DFT results

Crystal  Space group  Method  Average Bader volume per Si atom [Å³]  Average Bader volume per Se atom [Å³]
silicon monoselenide (SiSe)  Cmc2₁, orthorhombic  r²SCAN+rVV10  14.4  34.3